First-principles data

GGA-PBEsol run on orthorhombic WCrCN [Pmm2, no. 25] finished: DOS within ~0.4 eV of E_F = 0.376 states/eV per atom, arithmetic mean of the Voigt and Reuss shear moduli = 260.0 GPa, E_VRH = 636.5 GPa, Hill-averaged Poisson ratio = 0.224